Calculated properties

crystal & case & functional & distance from the As atom to its nearest neighbour, Al (charge 0) [Å] & displacement of the As atom from the lattice site (charge 0) [Å] & distance from the As atom to its nearest neighbour, Al (charge -1) [Å] & displacement of the As atom from the lattice site (charge -1) [Å] \\
\hline
yttrium aluminum garnet (YAG) & As at the O position (As$_{O}$) & hybrid DFT (HSE06) & 2.21 & 0.44 & 2.17 & 0.42 \\